Crystal & Symmetry & Case & Theory & Result \\
\hline
RuCo2Al3 & P4/mmm & - & DFT (r2SCAN) & formation energy -0.60 eV/atom \\
MgY4Zn2Al & No. 166 & (10-10) surface, 5.9 Å thick film & DFT (PBEsol) & density of states within about 0.2 eV of the Fermi level 1.096 states/eV per atom \\